Computed values

isolated neutral Si–Cl diatomic system, lowest-lying state found, measured from the free-atom dissociation limit by scalar-relativistic PBE0 (remark: not checked against measurements) -> interaction energy (1.5 Å apart) 2.561 eV, interaction energy (1.6 Å apart) -0.560 eV, interaction energy (1.8 Å apart) -3.573 eV
gallium zinc oxide (amorphous, 1 Ga per 2 Zn), Ga atom (bonded to 4 O; 3.80 Å from the defect) (the higher in coupling of 2 such) at an O vacancy holding one H (charge -1; as H on metal; the missing O was bonded to 4 Zn; nearest metals Zn at 1.6 Å, Zn at 1.8 Å, Zn at 1.9 Å, Zn at 2.1 Å and Zn at 2.9 Å) by r2SCAN (remark: such values missed their lab check; a learned potential made the glass; it may ionize in a larger cell; metals trap two of the electrons, and in HSE06 such forms are almost never as stable as charge +1) -> quadrupole coupling C_Q of ⁷¹Ga 13.5 MHz, field-gradient asymmetry η 0.23